DFT results

[r²SCAN] cubic AsCa3N (remark: without LO-TO splitting): highest optical phonon frequency at Γ = 368 1/cm
[r2SCAN+U] Ba2CoO4 (Pnma, No. 62) (remark: without LO-TO splitting): highest optical phonon frequency at Γ = 723 1/cm